First-principles data

Task: estimate the r²SCAN result for the (100) surface of MoWTa in Fmm2, #42 (film 7.9 angstroms in thickness).
Answer: density of states within about 0.2 eV of the Fermi level 0.914 states/eV per atom

Task: estimate the r²SCAN result for the (010) surface of Zr₃Hf₃SiC₂N₃ in Cm, #8 (film 10.0 angstroms in thickness).
Answer: density of states within about 0.2 eV of the Fermi level 0.338 states/eV per atom

Q: What does GGA-PBEsol give for the (001) surface of CuAg in P4/nmm, #129 (film 7.2 angstroms in thickness)?
A: The density of states within about 0.2 eV of the Fermi level is 0.309 states/eV per atom.

Task: estimate the r²SCAN result for the (112̄0) surface of YLa in P3m1, #156 (film 3.7 angstroms in thickness) (remark: doubtful: this method may have relaxed the cell to another structure than the given one).
Answer: density of states within about 0.2 eV of the Fermi level 2.712 states/eV per atom

Task: estimate the GGA-PBE result for the (001) surface of Cu₂Ni in Immm, #71 (film 11.2 angstroms in thickness) (remark: doubtful).
Answer: density of states within about 0.2 eV of the Fermi level 0.650 states/eV per atom

Task: estimate the GGA-PBE result for the (110) surface of bcc vanadium (film 8.4 angstroms in thickness).
Answer: density of states within about 0.2 eV of the Fermi level 1.585 states/eV per atom

Q: What does GGA-PBE give for a (110) film of NaYAgIn (about 8 Å thick, with Tl for the outermost In)?
A: The density of states within about 0.2 eV of the Fermi level is 0.819 states/eV per atom.

Task: estimate the r²SCAN result for the (010) surface of Ag3CuSn2 in Immm (8.4 Å film) (remark: doubtful).
Answer: density of states within about 0.2 eV of the Fermi level 0.368 states/eV per atom